First-principles data

| crystal | case | method | remark | result |
|---|---|---|---|---|
| amorphous MoO3 with 4.1 OH per nm² (a model of molybdenum's native oxide), carrying the product of O-H* + Ru(C6H6)(chd) → O-Ru(C6H6)(chd·H)* | reaction Ru(C6H6)(chd·H)* + H2 → RuH(C6H6)* + chd·H2, surface cell area 1.46 nm² | r2SCAN+rVV10 | not checked against measurements; a lower path may exist; one patch of a glass that a learned potential made; the precursor's own reaction is doubtful | energy barrier with respect to the adsorbed state 1.60 eV; transition-state energy relative to the separated reactants 1.46 eV |
| clean ruthenium (0001) surface | reaction C11H19O2* + H2O → Hthd + OH* at a full inhibitor layer of 2,2,6,6-tetramethyl-3,5-heptanedione (enol) (bound by Hthd → C11H19O2* + ½ H2; 1.9 per nm²), surface cell area 1.57 nm² | optB88-vdW//r2SCAN+rVV10 | r2SCAN+rVV10 missed its lab check on layers' densities and losses; the reference surface relaxed to a lower form | energy barrier with respect to the adsorbed state 0.53 eV; transition-state energy relative to the separated reactants -0.70 eV; reaction energy to the adsorbed products, relative to the separated reactants -0.74 eV; overall reaction energy, separated reactants to separated products 0.50 eV; energy required to desorb the gaseous product 1.24 eV |
| Si(100)-(2×1), with one H on each dimer atom, carrying the product of Si-H* + MoO2Cl2 → Si-MoO2Cl* + HCl (with one of its O inserted into a bond of the surface) | reaction MoOCl(μ-O)* + H2 → MoHO(μ-O)* + HCl, surface cell area 1.18 nm² | optB88-vdW//r2SCAN+rVV10 | not checked against measurements; a barrierless path may exist; a lower path may exist; a spin crossing wasn't calculated; the precursor's own reaction is doubtful | energy barrier with respect to the adsorbed state 1.40 eV |
| amorphous Si3N4 with 4.3 NH2 and 4.3 NH per nm², carrying the product of Ru(PhEt)(Et-chd) → Ru(PhEt)* + Et-chd | reaction Ru(PhEt)* + H2 → RuH(PhEt·H)*, 1.16 nm² cell | optB88-vdW//r2SCAN+rVV10 | not checked against measurements; a lower path may exist; a spin crossing wasn't calculated; includes a rearrangement of the surface; its edge-sharing tetrahedra may be unusually reactive; its electronic state is in doubt; one patch of a glass that a learned potential made; the precursor's own reaction is doubtful; the reference surface relaxed to a lower form; the slab has a lower form; the surface rearranged as it relaxed | energy barrier with respect to the adsorbed state 0.39 eV |
| clean molybdenum (110) surface | reaction CoCp(CO)2 → Co(C5H5)(CO)* + CO* (CoCp(CO)2 = dicarbonyl(cyclopentadienyl)cobalt), surface cell area 1.12 nm² | rev-vdW-DF2//r2SCAN+rVV10 | r2SCAN+rVV10 missed its lab check on barriers; a structure isn't fully relaxed; the adsorbed molecule has a nearly broken bond | energy barrier with respect to the adsorbed state 0.51 eV |
| aminated (001) surface of monoclinic HfO2 with bridging NH2 and OH densities of 3.8 and 3.8 nm⁻², respectively | reaction N-H* + MoO2Cl2 → N-MoO2Cl* + HCl, surface cell area 1.06 nm² | rev-vdW-DF2//r2SCAN+rVV10 | r2SCAN+rVV10 missed its lab check on barriers; a higher saddle may lie on the way; the slab has a lower form | energy barrier with respect to the adsorbed state 1.09 eV; transition-state energy relative to the separated reactants -0.43 eV |
| clean c-TaN(100), distorted | reaction RuCpEt(CO)2 → RuC9H10O2* (in which its C bonds to the surface's N; RuCpEt(CO)2 = dicarbonyl(cyclopentadienyl)(ethyl)ruthenium), surface cell area 1.54 nm² | r2SCAN+rVV10 | this method missed its lab check on barriers; a structure isn't fully relaxed; the ideal slab's distortion is peculiar to this cell | energy barrier with respect to the adsorbed state 0.79 eV; transition-state energy relative to the separated reactants -2.19 eV |
| TiN(111), with a full layer of O in the places of the next N, and H on one O in three, carrying the product of O-H* + Mo(MeCp)(CO)2(NO) → O-Mo(CO)2(NO)* + MeCpH | reaction Mo(CO)2(NO)* + H2 → Mo(CO)(NO)(H2)* + CO, surface cell area 0.93 nm² | RPBE//r2SCAN+rVV10 | not checked against measurements; a higher saddle may lie on the way | energy barrier with respect to the adsorbed state 1.75 eV; transition-state energy relative to the separated reactants 1.77 eV |
| methylated amorphous SiO2 (a model of SiOCH), with 2.8 Si-CH3 and 1.4 OH per nm², carrying the product of O-H* + Mo(cht)(CO)3 → O-Mo(CO)3(cht·H)* | reaction Mo(CO)3(cht·H)* + H2 → Mo(CO)2(cht·H)(H2)* + CO, surface cell area 1.45 nm² | rev-vdW-DF2//r2SCAN+rVV10 | not checked against measurements; an unconfirmed saddle; one patch of a glass that a learned potential made; the ligand could probably leave far faster unaided; the precursor's own reaction is doubtful; the slab may have a lower form | energy barrier with respect to the adsorbed state 0.94 eV; transition-state energy relative to the separated reactants 0.86 eV |
| clean cobalt (0001) surface | reaction C4H10O3P* → C4H10O2P* + O* at a full inhibitor layer of butylphosphonic acid (bound by BuPO3H2 → PC4H10O3* + ½ H2; 5.4 per nm²), surface cell area 1.47 nm² | optB88-vdW//r2SCAN+rVV10 | r2SCAN+rVV10 missed its lab check on layers' densities and losses | reaction barrier 1.56 eV |
| bare W(110) | reaction [C6H5N]H* + Ta(NtBu)(NMe2)3 → [C6H5N]Ta(NtBu)(NMe2)2* + HNMe2 (Ta(NtBu)(NMe2)3 = (tert-butylimido)tris(dimethylamido)tantalum) at a full inhibitor layer of aniline (bound by aniline → C6H6N* + ½ H2; 2.7 per nm²), less one molecule per cell,, 1.48 nm² cell | r2SCAN+rVV10 | not checked against measurements; from a constrained structure, not a true saddle; its electronic state is in doubt | energy barrier with respect to the adsorbed state 0.78 eV |
| bare WC(0001) with W termination | reaction Hf(NMe2)4 → Hf(NMe2)3* + NMe2* (Hf(NMe2)4 = tetrakis(dimethylamido)hafnium) at a full inhibitor layer of aniline (bound by aniline → C6H6N* + ½ H2; 3.4 per nm²), surface cell area 0.88 nm² | rev-vdW-DF2//r2SCAN+rVV10 | not checked against measurements; crowded by its periodic images; from a constrained structure, not a true saddle; the layer has a lower form | energy barrier with respect to the adsorbed state 6.66 eV |
| hydroxylated wurtzite ZnO(0001) (5.6 bridging OH/nm²) | reaction SiMe3(NMe2) → SiMe3* + NMe2* (SiMe3(NMe2) = (dimethylamino)trimethylsilane), surface cell area 1.08 nm² | HSE06-D3(BJ)//r2SCAN+rVV10 | r2SCAN+rVV10 missed its lab check on barriers; a lower path may exist; an unconfirmed saddle; includes a rearrangement of the surface; the polar slab has an unscreened field; the saddle may be that of another motion | energy barrier with respect to the adsorbed state 0.64 eV |
| Ge(100) (2×1) reconstructed surface with every dimer atom capped by one H | reaction Ge-H* + Hf(NMe2)4 → Ge-Hf(NMe2)3* + HNMe2 (Hf(NMe2)4 = tetrakis(dimethylamido)hafnium), surface cell area 1.28 nm² | HSE06-D3(BJ)//r2SCAN+rVV10 | r2SCAN+rVV10 missed its lab check on barriers | energy barrier with respect to the adsorbed state 0.32 eV; transition-state energy relative to the separated reactants -0.52 eV |
| H-covered Si0.5Ge0.5(100)-(2×1) in which both atoms of every dimer carry one H each | reaction MoO2Cl2 → MoO2Cl2* (in which the surface's Ge-Si bond parts), surface cell area 1.22 nm² | HSE06-D3(BJ)//r2SCAN+rVV10 | r2SCAN+rVV10 missed its lab check on barriers; a spin crossing wasn't calculated; one random arrangement of the alloy | energy barrier with respect to the adsorbed state 0.99 eV; transition-state energy relative to the separated reactants 0.32 eV |
| a-Si2N2O surface with 1.7 NH2 nm⁻², 3.4 OH nm⁻² and 3.4 NH nm⁻² | reaction O-H* + Ru(dmbd)(CO)3 → O-Ru(CO)3(dmbd·H)* (Ru(dmbd)(CO)3 = tricarbonyl(2,3-dimethylbutadiene)ruthenium), surface cell area 1.18 nm² | optB88-vdW//r2SCAN+rVV10 | r2SCAN+rVV10 missed its lab check on barriers; its edge-sharing tetrahedra may be unusually reactive; one patch of a glass that a learned potential made; the slab has a lower form | energy barrier with respect to the adsorbed state 2.08 eV; transition-state energy relative to the separated reactants 1.10 eV |
| clean copper (111) surface | reaction Mo(PhEt)2 → MoC8H10* + C8H10* (Mo(PhEt)2 = bis(ethylbenzene)molybdenum), surface cell area 1.48 nm² | rev-vdW-DF2//r2SCAN+rVV10 | r2SCAN+rVV10 missed its lab check on barriers; crowded by its periodic images; the adsorbed molecule is an ion; the path was followed in a higher electronic state; the saddle may be that of another motion | energy barrier with respect to the adsorbed state 1.57 eV |
| hydroxylated monoclinic ZrO2(-111), with 4.5 bridging OH per nm², carrying the product of O-H* + Mo(NtBu)2(NMe2)2 → O-Mo(NtBu)2(NMe2)* + HNMe2 | reaction Mo(NtBu)2(NMe2)* + H2 → MoH(NtBu)(NHtBu)(NMe2)*, 1.33 nm² cell | rev-vdW-DF2//r2SCAN+rVV10 | not checked against measurements | energy barrier with respect to the adsorbed state 1.71 eV; transition-state energy relative to the separated reactants 1.62 eV; reaction energy to the adsorbed products, relative to the separated reactants 0.32 eV |
| amorphous WO3 with 4.1 OH per nm² (a model of tungsten's native oxide), carrying the product of O-H* + RuCpEt(CO)2 → O-Ru(C5H5)(CO)2* + C2H6 | reaction Ru(C5H5)(CO)2* + H2 → RuH(CO)2* + CpH, surface cell area 1.46 nm² | HSE06-D3(BJ)//r2SCAN+rVV10 | not checked against measurements; a lower path may exist; one patch of a glass that a learned potential made; the precursor's own reaction is doubtful | energy barrier with respect to the adsorbed state 1.90 eV; transition-state energy relative to the separated reactants 1.78 eV |
| fully OH-covered 4H-SiC(0001) with one OH on each top Si site | reaction Ru(PhEt)(Et-chd) → Ru(PhEt)* + Et-chd (with further changes of bonds; Ru(PhEt)(Et-chd) = (1-ethyl-1,4-cyclohexadiene)(ethylbenzene)ruthenium), surface cell area 0.98 nm² | HSE06-D3(BJ)//r2SCAN+rVV10 | r2SCAN+rVV10 missed its lab check on barriers; a lower path may exist; crowded by its periodic images; from a constrained structure, not a true saddle; on the hexagonally stacked one of this polytype's two terraces | energy barrier with respect to the adsorbed state 2.75 eV |
| bare NiAl(110) | reaction [C6H6N]* + Ru(EtCp)2 → EtCp* + [C6H6N]Ru(EtCp) (Ru(EtCp)2 = bis(ethylcyclopentadienyl)ruthenium) at a full inhibitor layer of aniline (bound by aniline → C6H6N* + ½ H2; 4.3 per nm²), less one molecule per cell,, 0.92 nm² cell | optB88-vdW//r2SCAN+rVV10 | not checked against measurements; a higher saddle may lie on the way; a lower path may exist; crowded by its periodic images; from a constrained structure, not a true saddle | energy barrier with respect to the adsorbed state 4.16 eV |
| bare Rh(111) | reaction Ru(EtCp)2 → Ru(EtCp)* + EtCp* (Ru(EtCp)2 = bis(ethylcyclopentadienyl)ruthenium) at a full inhibitor layer of (dimethylamino)trimethylsilane (bound by SiMe3(NMe2) → SiC5H14N* + ½ H2; 2.0 per nm²), less one molecule per cell,, 0.99 nm² cell | rev-vdW-DF2//r2SCAN+rVV10 | not checked against measurements; crowded by its periodic images; from a constrained structure, not a true saddle; its electronic state is in doubt; r2SCAN+rVV10's magnetism here may be an artefact | energy barrier with respect to the adsorbed state 1.18 eV |